Computed values

With GFN1-xTB (tight binding), we obtain for BAl5P6 [Cm] a Hill-averaged shear modulus G_H of 38.40 GPa, a Young's modulus (Voigt–Reuss–Hill average) of 98.99 GPa, a Poisson's ratio (Hill) of 0.289, a Vickers hardness predicted by an empirical model of 5.799 GPa, an isotropic aggregate V_P of 7.481 km s⁻¹ and a transverse acoustic velocity v_T in polycrystalline form of 4.076 km s⁻¹. With PET-OMAD-S (machine-learned potential), we obtain for rock-salt LaP [Fm-3m] a Hill-averaged shear modulus G_H of 20.14 GPa, a Young's modulus (Voigt–Reuss–Hill average) of 54.96 GPa, an elastic constant C11 of 151.6 GPa, an elastic constant C12 of 25.64 GPa and an elastic constant C44 of 7.02 GPa.